- Au₄CaGe in Pmma: r²SCAN intraband plasma frequency 4.24 eV, root-mean-square Fermi velocity 6.40 ×10⁵ m/s, interconnect figure of merit ρλ 18.4 ×10⁻¹⁶ Ω m², smallest principal plasma frequency 3.03 eV, Drude plasma energy (maximum over directions) 4.74 eV, ρλ product along the best axis 14.9 ×10⁻¹⁶ Ω m²
- Co₁₃Zn₃ in Amm2: r²SCAN intraband plasma frequency 5.55 eV, root-mean-square Fermi velocity 4.33 ×10⁵ m/s, interconnect figure of merit ρλ 11.4 ×10⁻¹⁶ Ω m², smallest principal plasma frequency 5.48 eV, Drude plasma energy (maximum over directions) 5.62 eV, ρλ product along the best axis 9.67 ×10⁻¹⁶ Ω m²